Simulation summary

| compound | functional | remark | result |
|---|---|---|---|
| chemisorbed O on 1 ML V/Ru(0001) | r2SCAN (our DFT code) | - | O adsorption energy at 1/4 ML -6.48 eV; O adsorption energy from 1/4 to 1/2 ML -5.10 eV; O adsorption energy from 1/2 to 1 ML -4.15 eV; change in work function at 1/4 ML -0.33 eV; upright O vibration at 1/4 ML 512 cm⁻¹ |
| oxygen on Zr(0001) | r2SCAN (VASP, four layers) | - | O adsorption energy at 1/4 ML -6.30 eV; O adsorption energy from 1/4 to 1/2 ML -6.13 eV; O adsorption energy from 1/2 to 1 ML -5.44 eV; change in work function at 1/4 ML -0.23 eV |
| oxygen on a monolayer of Re on Pt on Au(111) at +2.9% strain | PET-MAD (a learned potential) | - | O adsorption energy at 1/4 ML -6.26 eV; O adsorption energy from 1/4 to 1/2 ML -5.09 eV; O adsorption energy from 1/2 to 1 ML -2.76 eV; upright O vibration at 1/4 ML 386 cm⁻¹ |
| atomic oxygen on the Ru monolayer supported on Pt(111) | the mean of r2SCAN and BEEF-vdW | - | O adsorption energy at 1/4 ML -3.12 eV; O adsorption energy from 1/4 to 1/2 ML -2.63 eV; O adsorption energy from 1/2 to 1 ML -2.31 eV; change in work function at 1/4 ML -0.03 eV; upright O vibration at 1/4 ML 397 cm⁻¹; energy of swapping the top two layers under oxygen 0.41 eV/atom |
| O on Ag(111) under +6.5% strain | r2SCAN (our DFT code, free layers: 2, k points: 12, layers: 4) | - | O adsorption energy at 1/4 ML -0.865 eV; change in work function at 1/4 ML 1 eV |
| O on V(110) under -1% strain | r2SCAN (our DFT code, free layers: 2, k points: 12, layers: 4) | - | O adsorption energy at 1/4 ML -5.40 eV; O adsorption energy from 1/4 to 1/2 ML -4.78 eV; O adsorption energy from 1/2 to 1 ML -3.74 eV; change in work function at 1/4 ML -0.30 eV; upright O vibration at 1/4 ML 509 cm⁻¹ |
| O on Os–Ag–Os(0001) under +4% strain | PET-MAD (a learned potential) | - | O adsorption energy at 1/4 ML -5.20 eV; O adsorption energy from 1/4 to 1/2 ML -3.78 eV; O adsorption energy from 1/2 to 1 ML -3.02 eV; upright O vibration at 1/4 ML 428 cm⁻¹ |
| O on Al(111) under +7.5% strain | HSE06 (our DFT code) | - | O adsorption energy at 1/4 ML -4.22 eV; O adsorption energy from 1/4 to 1/2 ML -4.76 eV; O adsorption energy from 1/2 to 1 ML -5.35 eV; change in work function at 1/4 ML -0.06 eV |
| O on Ir(111) under +2% strain | the mean of r2SCAN and BEEF-vdW | - | O adsorption energy at 1/4 ML -1.75 eV; O adsorption energy from 1/4 to 1/2 ML -1.39 eV; O adsorption energy from 1/2 to 1 ML -0.652 eV; change in work function at 1/4 ML 0.13 eV; upright O vibration at 1/4 ML 457 cm⁻¹; energy of swapping the top two layers under oxygen 0.00 eV/atom |
| O-covered Ni(111) | BEEF-vdW (Quantum ESPRESSO) | - | O adsorption energy at 1/4 ML -2.23 eV; O adsorption energy from 1/4 to 1/2 ML -1.20 eV; change in work function at 1/4 ML 0.80 eV |
| atomic oxygen on the Re monolayer supported on Os(0001) at a strain of +2% | r2SCAN (our DFT code) | - | O adsorption energy at 1/4 ML -3.91 eV; change in work function at 1/4 ML 0.042 eV |
| atomic oxygen on the Re monolayer supported on W(110) at a strain of -0.7% | the mean of r2SCAN and BEEF-vdW | - | O adsorption energy at 1/4 ML -3.39 eV; O adsorption energy from 1/4 to 1/2 ML -3.17 eV; O adsorption energy from 1/2 to 1 ML -2.63 eV; change in work function at 1/4 ML 0.21 eV; upright O vibration at 1/4 ML 506 cm⁻¹; energy of swapping the top two layers under oxygen -0.12 eV/atom |
| O on Be–Cu–Be(0001) under +10% strain | PET-MAD (a learned potential) | - | O adsorption energy at 1/4 ML -5.63 eV; O adsorption energy from 1/4 to 1/2 ML -6.60 eV; O adsorption energy from 1/2 to 1 ML -6.52 eV; upright O vibration at 1/4 ML 378 cm⁻¹ |
| O on Re–Ir–Re(0001) under +8% strain | PET-MAD (a learned potential) | - | O adsorption energy at 1/4 ML -5.50 eV; O adsorption energy from 1/4 to 1/2 ML -5.10 eV; O adsorption energy from 1/2 to 1 ML -3.30 eV; upright O vibration at 1/4 ML 396 cm⁻¹ |
| atomic oxygen on the Os monolayer supported on Ru(0001) at a strain of +1.2% | PET-MAD (a learned potential) | - | O adsorption energy at 1/4 ML -3.53 eV; O adsorption energy from 1/4 to 1/2 ML -3.16 eV; O adsorption energy from 1/2 to 1 ML -2.57 eV; upright O vibration at 1/4 ML 526 cm⁻¹ |
| oxygen on Pd(111) at +0.6% strain | the mean of r2SCAN and BEEF-vdW | - | O adsorption energy at 1/4 ML -1.43 eV; O adsorption energy from 1/4 to 1/2 ML -0.682 eV; O adsorption energy from 1/2 to 1 ML 0.563 eV; change in work function at 1/4 ML 0.56 eV; upright O vibration at 1/4 ML 437 cm⁻¹; energy of swapping the top two layers under oxygen 0.00 eV/atom |
| oxygen on Ru(0001) at +2% strain | BEEF-vdW (VASP) | - | O adsorption energy at 1/4 ML -2.75 eV; O adsorption energy from 1/4 to 1/2 ML -2.17 eV; change in work function at 1/4 ML 0.33 eV; upright O vibration at 1/4 ML 444 cm⁻¹ |
| atomic oxygen on the Al monolayer supported on Ag(111) | the mean of r2SCAN and BEEF-vdW | - | O adsorption energy at 1/4 ML -4.47 eV; O adsorption energy from 1/4 to 1/2 ML -4.57 eV; O adsorption energy from 1/2 to 1 ML -5.50 eV; upright O vibration at 1/4 ML 333 cm⁻¹; energy of swapping the top two layers under oxygen 2.1 eV/atom |
| atomic oxygen on the Re monolayer supported on Pt(111) at a strain of +2% | PET-MAD (a learned potential) | - | O adsorption energy at 1/4 ML -4.97 eV; O adsorption energy from 1/4 to 1/2 ML -4.68 eV; O adsorption energy from 1/2 to 1 ML -3.83 eV; upright O vibration at 1/4 ML 488 cm⁻¹ |
| chemisorbed oxygen on Pt/Al(111) capped with one monolayer of Al | PET-MAD (a learned potential) | - | O adsorption energy at 1/4 ML -5.35 eV; O adsorption energy from 1/4 to 1/2 ML -6.08 eV; O adsorption energy from 1/2 to 1 ML -6.70 eV; upright O vibration at 1/4 ML 429 cm⁻¹ |
| oxygen on two atomic layers of rhenium supported on the (111) face of aluminum | the mean of r2SCAN and BEEF-vdW | - | O adsorption energy at 1/4 ML -3.64 eV; O adsorption energy from 1/4 to 1/2 ML -3.64 eV; O adsorption energy from 1/2 to 1 ML -3.12 eV; change in work function at 1/4 ML -0.06 eV; energy of swapping the top two layers under oxygen 0.00 eV/atom |
| O on Sc(0001) under -4.8% strain | the mean of r2SCAN and BEEF-vdW | - | O adsorption energy at 1/4 ML -6.20 eV; change in work function at 1/4 ML 0.02 eV; upright O vibration at 1/4 ML 357 cm⁻¹; energy of swapping the top two layers under oxygen 0.00 eV/atom |
| chemisorbed O on 1 ML of Mo on Pd-covered Pt(111) | r2SCAN (VASP) | - | O adsorption energy at 1/4 ML -4.29 eV; O adsorption energy from 1/4 to 1/2 ML -4.28 eV |
| atomic oxygen on the Ni monolayer supported on Cu(111) | BEEF-vdW (Quantum ESPRESSO) | - | O adsorption energy at 1/4 ML -2.52 eV; O adsorption energy from 1/4 to 1/2 ML -1.62 eV; O adsorption energy from 1/2 to 1 ML -0.0863 eV; change in work function at 1/4 ML 0.51 eV |
| O* on the Ir monolayer of Ir/W/Ru(0001) with +2.5% applied strain | PET-MAD (a learned potential) | - | O adsorption energy at 1/4 ML -2.26 eV; O adsorption energy from 1/4 to 1/2 ML -1.82 eV; O adsorption energy from 1/2 to 1 ML -0.767 eV; upright O vibration at 1/4 ML 467 cm⁻¹ |
| chemisorbed O on 1 ML of Ir on Pt-covered Pd(111) | RPA (VASP) | - | O adsorption energy at 1/4 ML -1.85 eV |
| oxygen on Pb(111) at +3% strain | the mean of r2SCAN and BEEF-vdW | the structure didn't stay intact | O adsorption energy at 1/4 ML -1.45 eV; O adsorption energy from 1/4 to 1/2 ML -1.27 eV; O adsorption energy from 1/2 to 1 ML -1.63 eV; change in work function at 1/4 ML -0.18 eV; energy of swapping the top two layers under oxygen 0.00 eV/atom |
| oxygen on a monolayer of Nb on Mo(110) | the mean of r2SCAN and BEEF-vdW | - | O adsorption energy at 1/4 ML -4.79 eV; O adsorption energy from 1/4 to 1/2 ML -4.30 eV; O adsorption energy from 1/2 to 1 ML -3.48 eV; change in work function at 1/4 ML -0.047 eV; upright O vibration at 1/4 ML 497 cm⁻¹; energy of swapping the top two layers under oxygen 0.35 eV/atom |
| atomic oxygen on the Ru monolayer supported on Re(0001) at a strain of +1.5% | PET-MAD (a learned potential) | - | O adsorption energy at 1/4 ML -3.73 eV; O adsorption energy from 1/4 to 1/2 ML -3.42 eV; O adsorption energy from 1/2 to 1 ML -2.50 eV; upright O vibration at 1/4 ML 474 cm⁻¹ |
| O on Be(0001) under -4.9% strain | r2SCAN (our DFT code) | - | O adsorption energy at 1/4 ML -3.54 eV; O adsorption energy from 1/4 to 1/2 ML -2.82 eV; O adsorption energy from 1/2 to 1 ML 0.315 eV; upright O vibration at 1/4 ML 568 cm⁻¹ |
| oxygen on a monolayer of Pt on V on Pt(111) at +1% strain | PET-MAD (a learned potential) | - | O adsorption energy at 1/4 ML -0.953 eV; O adsorption energy from 1/4 to 1/2 ML -0.642 eV; O adsorption energy from 1/2 to 1 ML 0.644 eV; upright O vibration at 1/4 ML 366 cm⁻¹ |
| atomic oxygen on the Mo monolayer supported on Pt(111) at a strain of +3% | PET-MAD (a learned potential) | - | O adsorption energy at 1/4 ML -5.61 eV; O adsorption energy from 1/4 to 1/2 ML -5.63 eV; O adsorption energy from 1/2 to 1 ML -4.83 eV; upright O vibration at 1/4 ML 485 cm⁻¹ |